1. AuNiO2 (R-3m, rhombohedral): r2SCAN+U minimum Ni–O interatomic distance 1.99 Å, minimum Au–O interatomic distance 2.00 Å
2. Sn10Rh4Pr5 (P4/mbm, tetragonal): DFT (r2SCAN) minimum Rh–Sn interatomic distance 2.61 Å, minimum Pr–Sn interatomic distance 3.17 Å
3. Al5La3S12 (Ia-3d, cubic): DFT (r2SCAN) minimum Al–S interatomic distance 2.26 Å, minimum La–S interatomic distance 2.96 Å
4. ZnBa2H6 (Fm-3m, cubic): DFT (r2SCAN) minimum Zn–H interatomic distance 1.82 Å, minimum Ba–H interatomic distance 2.81 Å
5. Ga5Ru6Ta (Cmmm, orthorhombic): DFT (r2SCAN) minimum Ru–Ga interatomic distance 2.57 Å, minimum Ta–Ru interatomic distance 2.65 Å
6. MgHfAu4 (C2/m): DFT (r2SCAN) minimum Au–Au interatomic distance 2.85 Å, minimum Hf–Au interatomic distance 2.86 Å, minimum Mg–Au interatomic distance 2.86 Å
7. ordered ZnGa4.5Al0.5 (P4/mmm, tetragonal): DFT (r2SCAN) minimum Zn–Zn interatomic distance 2.62 Å, minimum Ga–Ga interatomic distance 2.67 Å, minimum Zn–Al interatomic distance 2.71 Å
8. PuSc2Ba3O9 (P-3m1, trigonal): DFT (r2SCAN) minimum Sc–O interatomic distance 2.03 Å, minimum Pu–O interatomic distance 2.06 Å, minimum Ba–O interatomic distance 2.88 Å